Simulation summary

At the HSE06-D3(BJ)//r2SCAN+rVV10 level, the reaction Ru(chd)(CO)3 → Ru(chd)(CO)2* + CO (Ru(chd)(CO)3 = tricarbonyl(1,3-cyclohexadiene)ruthenium) at a full inhibitor layer of (dimethylamino)trimethylsilane (bound by SiMe3(NMe2) + H* → SiC3H9* + C2H7N; 2.8 per nm²) on amorphous SiO2 with 4.1 OH per nm² (1.45 nm² cell) (remark: not checked against measurements; from a constrained structure, not a true saddle; one patch of a glass that a learned potential made; the slab has a lower form) shows a transition-state energy relative to the separated reactants of 1.67 eV, an activation barrier from the adsorbed state of 2.24 eV and an inhibitor-induced shift in transition-state energy (inhibited minus uninhibited surface, each at its best site) of 0.88 eV.
According to optB88-vdW//r2SCAN+rVV10, the reaction HfCl4 → HfCl3* + Cl* at a full inhibitor layer of butylphosphonic acid (bound by BuPO3H2 → PC4H10O3* + ½ H2; 5.7 per nm²) on Ru (0001), bare (1.57 nm² cell) (remark: not checked against measurements; a higher saddle may lie on the way; an inhibitor lifts off the surface, over an unknown barrier; from a constrained structure, not a true saddle; includes a rearrangement of the surface; the inhibitors move aside, over an unknown barrier; the reference layer relaxed to a lower form) has a transition-state energy relative to the separated reactants of 1.68 eV, an activation barrier from the adsorbed state of 2.25 eV and an inhibitor-induced shift in transition-state energy (inhibited minus uninhibited surface, each at its best site) of 3.92 eV.